r2SCAN+rVV10 shifted to the HSE06 gap gives Ba2OBrF [P3m1] an optical absorption edge at 1 μm⁻¹ (direct transitions only) of 5.08 eV, a calculated E_onset − E_g of 0.50 eV, an optical absorption edge at 10 μm⁻¹ (direct transitions only) of 5.29 eV, a direct-transition absorption coefficient α(589 nm) of 0.00 per μm and a photovoltaic efficiency limit of a 0.5 μm film from direct optical transitions of 0.0 %.
r2SCAN+rVV10 shifted to the HSE06 gap predicts that C14H16CdN2O6S [C2/c] has an optical absorption edge at 1 μm⁻¹ (direct transitions only) of 3.59 eV, a calculated E_onset − E_g of 0.08 eV, an optical absorption edge at 10 μm⁻¹ (direct transitions only) of 3.78 eV, a direct-transition absorption coefficient α(589 nm) of 0.00 per μm and a photovoltaic efficiency limit of a 0.5 μm film from direct optical transitions of 0.9 %.
r2SCAN shifted to the HSE06 gap gives LiCd4F10 [C2/m] an optical absorption edge at 1 μm⁻¹ (direct transitions only) of 3.52 eV, a calculated E_onset − E_g of 0.07 eV, an optical absorption edge at 10 μm⁻¹ (direct transitions only) of 3.64 eV, a direct-transition absorption coefficient α(589 nm) of 0.00 per μm and a photovoltaic efficiency limit of a 0.5 μm film from direct optical transitions of 1.1 %.
r2SCAN+rVV10 shifted to the HSE06 gap gives TlCdIBr2 [P2_1/m] an optical absorption edge at 1 μm⁻¹ (direct transitions only) of 3.90 eV, a calculated E_onset − E_g of 0.44 eV, an optical absorption edge at 10 μm⁻¹ (direct transitions only) of 4.22 eV, a direct-transition absorption coefficient α(589 nm) of 0.00 per μm and a photovoltaic efficiency limit of a 0.5 μm film from direct optical transitions of 0.2 %.
r2SCAN+U shifted to the HSE06 gap gives BaYFeO4 [Pnma] an optical absorption edge at 1 μm⁻¹ (direct transitions only) of 3.70 eV, a calculated E_onset − E_g of 0.07 eV, an optical absorption edge at 10 μm⁻¹ (direct transitions only) of 4.03 eV, a direct-transition absorption coefficient α(589 nm) of 0.00 per μm and a photovoltaic efficiency limit of a 0.5 μm film from direct optical transitions of 0.5 %.
r2SCAN+U+rVV10 shifted to the HSE06 gap predicts that RbMgMnCl5 [C2/c] has an optical absorption edge at 1 μm⁻¹ (direct transitions only) of 5.91 eV, a calculated E_onset − E_g of 0.19 eV, an optical absorption edge at 10 μm⁻¹ (direct transitions only) of 6.55 eV, a direct-transition absorption coefficient α(589 nm) of 0.00 per μm and a photovoltaic efficiency limit of a 0.5 μm film from direct optical transitions of 0.0 %.
r2SCAN+rVV10 shifted to the HSE06 gap predicts that Rb2ReI2Cl4 [C2/m] has an optical absorption edge at 1 μm⁻¹ (direct transitions only) of 2.94 eV, a calculated E_onset − E_g of 0.11 eV, an optical absorption edge at 10 μm⁻¹ (direct transitions only) of 2.98 eV, a direct-transition absorption coefficient α(589 nm) of 0.00 per μm and a photovoltaic efficiency limit of a 0.5 μm film from direct optical transitions of 4.4 %.
r2SCAN+rVV10 shifted to the HSE06 gap predicts that hydrogen chloride [Cmc2_1] has an optical absorption edge at 1 μm⁻¹ (direct transitions only) of 7.39 eV, a calculated E_onset − E_g of 0.12 eV, an optical absorption edge at 10 μm⁻¹ (direct transitions only) of 8.30 eV, a direct-transition absorption coefficient α(589 nm) of 0.00 per μm and a photovoltaic efficiency limit of a 0.5 μm film from direct optical transitions of 0.0 %.
r2SCAN+rVV10 shifted to the HSE06 gap predicts that TbAg(C2O4)(SO4)·H2O [C2/m] (remark: 4f levels left out) has an optical absorption edge at 1 μm⁻¹ (direct transitions only) of 4.67 eV, a calculated E_onset − E_g of 0.05 eV, an optical absorption edge at 10 μm⁻¹ (direct transitions only) of 4.86 eV, a direct-transition absorption coefficient α(589 nm) of 0.00 per μm and a photovoltaic efficiency limit of a 0.5 μm film from direct optical transitions of 0.0 %.
r2SCAN shifted to the HSE06 gap predicts that Ba3Rh2WO9 [P6_3/mmc] has an optical absorption edge at 1 μm⁻¹ (direct transitions only) of 3.36 eV, a calculated E_onset − E_g of 0.11 eV, an optical absorption edge at 10 μm⁻¹ (direct transitions only) of 3.77 eV, a direct-transition absorption coefficient α(589 nm) of 0.00 per μm and a photovoltaic efficiency limit of a 0.5 μm film from direct optical transitions of 1.9 %.
r2SCAN+U shifted to the HSE06 gap predicts that K3TiF6 [P-1] has an optical absorption edge at 1 μm⁻¹ (direct transitions only) of 8.07 eV, a calculated E_onset − E_g of 4.70 eV, an optical absorption edge at 10 μm⁻¹ (direct transitions only) of 8.35 eV, a direct-transition absorption coefficient α(589 nm) of 0.00 per μm and a photovoltaic efficiency limit of a 0.5 μm film from direct optical transitions of 0.0 %.
r2SCAN shifted to the HSE06 gap gives magnesium monosulfide [R3m] an optical absorption edge at 1 μm⁻¹ (direct transitions only) of 4.58 eV, a calculated E_onset − E_g of 0.05 eV, an optical absorption edge at 10 μm⁻¹ (direct transitions only) of 5.48 eV, a direct-transition absorption coefficient α(589 nm) of 0.00 per μm and a photovoltaic efficiency limit of a 0.5 μm film from direct optical transitions of 0.0 %.